With transition-state theory on rev-vdW-DF2//r2SCAN+rVV10, we obtain for the reaction O-H* + CoCp2 → O-Co(C5H5)* + CpH (CoCp2 = bis(cyclopentadienyl)cobalt) at a full inhibitor layer of (dimethylamino)trimethylsilane (bound by SiMe3(NMe2) + H* → SiC3H9* + C2H7N; 0.7 per nm²) on methylated a-SiO2 (SiOCH model) with 2.8 Si-CH3 and 1.4 OH per nm² (1.45 nm² periodic slab, gas held at 10 Pa) (remark: not checked against measurements; one patch of a glass that a learned potential made; the slab may have a lower form; with estimated vibrations) a log10 of the net rate per site in s⁻¹, ignoring competing reactions (150 °C) of -14.6, a log10 of the net rate per site in s⁻¹, ignoring competing reactions (250 °C) of -11.8 and a log10 of the net rate per site in s⁻¹, ignoring competing reactions (350 °C) of -9.9.

Calculations on the reaction N-H* + Hf(NMe2)4 → N-Hf(NMe2)3* + HNMe2 (Hf(NMe2)4 = tetrakis(dimethylamido)hafnium) on β-Si3N4(0001) with 6.0 OH and 6.0 NH per nm² (1.50 nm² cell, gas at 10 Pa) with transition-state theory on rev-vdW-DF2//r2SCAN+rVV10 (remark: this method missed its lab check on sticking probabilities; an upper limit; from a constrained structure, not a true saddle; other bonds change too; the final products' energy is unknown; the product isn't quite the equation's; the slab has a lower form; with estimated vibrations) yield a log10 of the net rate per site in s⁻¹, ignoring competing reactions (150 °C) of -1.9, a log10 of the net rate per site in s⁻¹, ignoring competing reactions (250 °C) of -2.1, a log10 of the net rate per site in s⁻¹, ignoring competing reactions (350 °C) of -2.2 and a log10 of the net rate per site in s⁻¹, ignoring competing reactions (450 °C) of -2.2.

Calculations on the reaction Ti(NMe2)4 → Ti(NMe2)3* + NMe2* (Ti(NMe2)4 = tetrakis(dimethylamido)titanium) at a full inhibitor layer of acetic acid (bound by AcOH → C2H3O2* + ½ H2; 7.6 per nm²), less one molecule per cell, on clean Ru(0001) surface (1.57 nm² periodic slab, gas held at 10 Pa) with transition-state theory on rev-vdW-DF2//r2SCAN+rVV10 (remark: not checked against measurements; a surface atom is drawn up, over an unknown barrier; from a constrained structure, not a true saddle; the final products' energy is unknown; with estimated vibrations) yield a log10 of the net rate per site in s⁻¹, ignoring competing reactions (150 °C) of -76.7, a log10 of the net rate per site in s⁻¹, ignoring competing reactions (250 °C) of -63.4 and a log10 of the net rate per site in s⁻¹, ignoring competing reactions (350 °C) of -54.3.

Calculations on the reaction C6H5S* + H* → PhSH at a full inhibitor layer of benzenethiol (bound by PhSH + OH* → C6H5S* + H2O; 2.7 per nm²) on amorphous Al2O3 surface with an OH density of 7.2 nm⁻² (1.11 nm² surface unit cell) with transition-state theory on HSE06-D3(BJ)//r2SCAN+rVV10 (remark: r2SCAN+rVV10 missed its lab check on layers' densities and losses; one patch of a glass that a learned potential made; other bonds change too; the loss may only thin the layer; the reference surface relaxed to a lower form; the slab has a lower form) yield a log10 of the net rate per site in s⁻¹, ignoring competing reactions (150 °C) of 7.9, a log10 of the net rate per site in s⁻¹, ignoring competing reactions (250 °C) of 9.7, a log10 of the net rate per site in s⁻¹, ignoring competing reactions (350 °C) of 10.7 and a log10 of the net rate per site in s⁻¹, ignoring competing reactions (450 °C) of 11.2.

Calculations on the reaction Hf(NMe2)4 → HfC8H24N4(H)* (in which the surface's O-H bond parts, with what it took from the surface in brackets; Hf(NMe2)4 = tetrakis(dimethylamido)hafnium) at a full inhibitor layer of chlorotrimethylsilane (bound by SiMe3Cl + H* → SiC3H9* + HCl; 2.5 per nm²) on amorphous HfO2 surface with an OH density of 6.7 nm⁻² (1.19 nm² periodic slab, gas held at 10 Pa) with transition-state theory on rev-vdW-DF2//r2SCAN+rVV10 (remark: not checked against measurements; a product has no bond to the surface, and might desorb; one patch of a glass that a learned potential made; the product can fall back, so it assumes a further step that takes 1 s; with estimated vibrations) yield a log10 of the net rate per site in s⁻¹, ignoring competing reactions (150 °C) of -16.9, a log10 of the net rate per site in s⁻¹, ignoring competing reactions (250 °C) of -17.7 and a log10 of the net rate per site in s⁻¹, ignoring competing reactions (350 °C) of -18.2.